| Crystal | Space group | Method | Result |
|---|---|---|---|
| calcium scandium hydride CaScH$_{5}$ | C2/c, #15 | DFT-r2SCAN | electrons per atom (filled shells, Sc 3d) 1.7; band centre from the valence band top (filled shells, Sc 3d) -2.13 eV; electrons per atom (filled shells, H 1s) 1.4; band centre from the valence band top (filled shells, H 1s) -2.67 eV |
| CaMnP₂O₇ (calcium manganese pyrophosphate) | P2₁/c | r²SCAN+U | energy above hull 7 meV/atom; density 3.26 g/cm³ |
| calcium bismuth oxide Ca$_{5}$Bi$_{3}$O$_{12}$ | P$\bar{6}$2m, #189 | DFT-r2SCAN | interband ε2 (0.5 eV) 0.48; interband ε2 (0.75 eV) 0.17; interband ε2 (1 eV) 0.07; interband ε2 (1.25 eV) 0.03; interband ε2 (1.5 eV) 0.00; interband ε2 (2 eV) 0.00 |
| ordered BaZn$_{2}$Sn$_{0.5}$Si$_{1.5}$ | P$\bar{4}$m2, #115 | DFT-r2SCAN | mean interband ε2 from 800 to 2500 nm 19 |
| Ca$_{2}$La$_{3}$Bi$_{3}$ intermetallic | P6$_{3}$/mcm, #193 | r²SCAN+rVV10 | quadrupole coupling size (La) 27.6 MHz; highest NQR line (La) 5.80 MHz; field gradient Vzz (Bi) -21.0 ×10²¹ V/m²; field gradient's asymmetry (Bi) 0.79; quadrupole coupling size (Bi) 214 MHz; highest NQR line (Bi) 33.8 MHz |
| C$_{14}$H$_{18}$Cl$_{2}$N$_{2}$Pt | P2$_{1}$/c, #14 | r²SCAN+rVV10 shifted to the HSE06 gap | onset of direct absorption at 1 per μm 4.20 eV; calculated onset above band gap 0.15 eV; onset of direct absorption at 10 per μm 4.49 eV; direct absorption at 589 nm 0.00 per μm; efficiency of an ideal solar cell 0.5 μm thick by direct absorption 0.0 % |
| Sr3ScRu2O9 | P-3m1 | DFT-r2SCAN | nearest neighbours (Ru–O) 1.92 Å; nearest neighbours (Sc–O) 2.05 Å; nearest neighbours (Sr–O) 2.80 Å |
| Ga2Ge2O7 | C2/m | DFT-r2SCAN | elastic constant (C46) -18.2 GPa |